First-principles data

crystal & symmetry & observed & functional & incompressibility [GPa] \\
\hline
K$_{2}$NH$_{5}$ & Cm & - & PBEsol & 13 \\
Pd$_{6}$MnNiS$_{8}$ & P2/m & - & MACE-MPA-0 (machine-learned potential) & 110 \\
MgTlO$_{6}$I & P312 & - & SevenNet-0 (machine-learned potential) & 97 \\
ordered FeAsSb$_{0.25}$P$_{0.75}$ & Cm & - & PET-OMat-S (machine-learned potential) & 144 \\
InGeS$_{3}$ & C2/m & - & rVV10 & 35 \\
FeGaAl & I4mm & - & PBEsol & 159 \\
CsRb$_{2}$Ag$_{3}$As$_{2}$ & R$\bar{3}$m & - & PET-MAD-S 1.6+D3(BJ) (machine-learned potential) & 25 \\
La8Ir3 & R-3 & - & MACE-MPA-0 (machine-learned potential) & 28 \\
YVN2 & P63/mmc & - & MACE-MPA-0 (machine-learned potential) & 164 \\
ZnAl$_{2}$Se$_{4}$ & Fd$\bar{3}$m & ZnAl2Se4 (defect chalcopyrite, I-4): bulk modulus = 43.7 GPa (second-order Birch-Murnaghan fit, high-pressure X-ray diffraction) & r2SCAN & 76 \\
Fe2PdMnCo5 & Cm & - & PET-OMat-S (machine-learned potential) & 98 \\
2H-SiC & P6$_{3}$mc & SiC (β (3C), F-43m): bulk modulus = 225 GPa (298 K, from elastic constants) & PBEsol & 224 \\
Cs$_{2}$MgBrCl$_{3}$ & Immm & - & MACE-MPA-0+D3(BJ) (machine-learned potential) & 21 \\
Cs$_{2}$SiH$_{6}$ & P$\bar{3}$m1 & - & PBEsol & 17 \\
TiMnGaC & P6$_{3}$mc & - & PBEsol & 142 \\
Sc2Pt4AlGe & Amm2 & - & PBEsol & 170 \\